freestanding ZrO2 membrane with (001) faces and 2 cation layers, derived from the polar oIII polymorph (Pca2_1), polar axis along c, 2 × (O → 2 F) per face per 27 Å² cell, face polarity as cut; HSE06 on r²SCAN+rVV10 geometries (remark: not checked against measurements; the film left that phase as it relaxed, and what it became depends on the search; rough, as the bare film leaves this phase); reaction energy relative to the bare film per O replaced by 2 F, consuming HF and releasing H2O (negative if favorable) -2.187 eV